Simulation summary

DFT (r2SCAN) predicts that orthorhombic LiAu4 (space group Immm) has an E_f of -0.2 eV/atom.